CdO [F-43m], (110) surface, 10.9 Å film / PBE / γ_surf 0.7 J m-2; vs measured: CdO (Fm-3m): mean surface energy 0.5 J/m² (rough surface enthalpy from heat of dissolution of powder, heat of solution calorimetry)
gamma-SnF₂, (001) surface, t_film = 8.2 Å / PBE (remark: doubtful: it includes the strain energy of another functional's geometry) / γ_surf 0.3 J m-2
Pt2Mo-type VNi₂, (001) surface, t_film = 15.0 Å / MACE-MPA-0 (machine-learned potential) / γ_surf 2.6 J m-2
Si₄CGe₃ [No. 8], (010) surface, t_film = 3.7 Å / r2SCAN+D3(BJ)-ATM (remark: doubtful: it includes the strain energy of another functional's geometry) / γ_surf 0.9 J m-2
Ni2GaSb [Pmn21], (100) surface, 5.5 Å film / PBEsol / γ_surf 1.4 J m-2
La₂Rh₂Cd [No. 127], (100) surface, t_film = 3.8 Å / PBEsol / γ_surf 1.1 J m-2
ordered Al₀.₇₅In₀.₂₅ [No. 139], (100) surface, t_film = 6.3 Å / LDA (remark: doubtful: it includes the strain energy of another functional's geometry) / γ_surf 0.9 J m-2
MgZn₂O₃ [No. 44], (010) surface, t_film = 4.9 Å / PBE / γ_surf 0.9 J m-2
Ni₅Ag₂ [No. 12], (100) surface, t_film = 5.1 Å / EAM (force field) / γ_surf 1.4 J m-2
rock-salt InSe [Fm-3m], (110) surface, 4.2 Å film / PW91 (remark: doubtful: it includes the strain energy of another functional's geometry) / γ_surf 0.3 J m-2
B2NAs [C2/m], (010) surface, 6.6 Å film / PBE / γ_surf 0.3 J m-2
Zn₆TeS₂Se₃ [No. 5], (100) surface, t_film = 6.0 Å / PET-OMat-S (machine-learned potential) / γ_surf 0.4 J m-2
LiAg₂ [No. 164], (0001) surface, t_film = 13.7 Å / RPBE / γ_surf 0.4 J m-2
ordered In₀.₅Ga₀.₅N [No. 156], (112̄0) surface, t_film = 6.7 Å / PET-MAD-S 1.6 (machine-learned potential) / γ_surf 1.4 J m-2
zinc-blende InP [F-43m], (110) surface, 22.8 Å film / r2SCAN / γ_surf 0.7 J m-2; vs measured: surface energy 0.86 J/m² (single crystal, (110) face, indentation bend fracture)
ordered Sc₀.₇₅Al₀.₂₅N [No. 166], (112̄0) surface, t_film = 6.2 Å / PET-MAD-S 1.6 (machine-learned potential) / γ_surf 2.7 J m-2
RhCo₂ [No. 164], (101̄0) surface, t_film = 4.5 Å / PBEsol / γ_surf 2.5 J m-2
WCrSi₄ [No. 12], (010) surface, t_film = 9.4 Å / MACE-MPA-0 (machine-learned potential) / γ_surf 2.2 J m-2
L10 NiFe [P4/mmm], (110) surface, 7.1 Å film / PBE / γ_surf 2.4 J m-2
TiV₄Si₃ [No. 140], (101) surface, t_film = 6.3 Å / LDA (remark: doubtful: it includes the strain energy of another functional's geometry) / γ_surf 2.5 J m-2
ordered Hf₀.₅Ti₀.₅O₂ [No. 18], (010) surface, t_film = 7.6 Å / PBEsol / γ_surf 1.4 J m-2
TiRuO4 [Cmmm], (010) surface, 9.9 Å film / PBEsol / γ_surf 0.8 J m-2
CoNi₂Cu [No. 25], (110) surface, t_film = 8.0 Å / PBEsol / γ_surf 2.1 J m-2
ordered In₀.₆Ga₀.₄As [No. 8], (010) surface, t_film = 4.2 Å / PET-OMAD-S (machine-learned potential) / γ_surf 0.5 J m-2
hexagonal close-packed Ru, (0001) surface, t_film = 10.6 Å / PBE / γ_surf 2.7 J m-2
L12 AlFe₃ [No. 221], (111) surface, t_film = 8.3 Å / MEAM (force field) / γ_surf 1.9 J m-2
CsCl-type MgSc, (110) surface, t_film = 5.0 Å / SevenNet-0 (machine-learned potential) / γ_surf 0.9 J m-2
full-Heusler Co₂FeAl, (110) surface, t_film = 6.0 Å / PBE (remark: doubtful: it includes the strain energy of another functional's geometry) / γ_surf 2.7 J m-2
InGaO₃ [No. 161], (112̄0) surface, t_film = 10.5 Å / PBEsol / γ_surf 1.3 J m-2
Zr₂CSn MAX phase, (112̄0) surface, t_film = 8.4 Å / r2SCAN (remark: doubtful: it includes the strain energy of another functional's geometry) / γ_surf 2.0 J m-2
LaFePtSi₂ [No. 119], (100) surface, t_film = 8.2 Å / MACE-MPA-0 (machine-learned potential) / γ_surf 1.3 J m-2
CoPdSi2 [P21], (100) surface, 13.8 Å film / PW91 (remark: doubtful: it includes the strain energy of another functional's geometry) / γ_surf 0.7 J m-2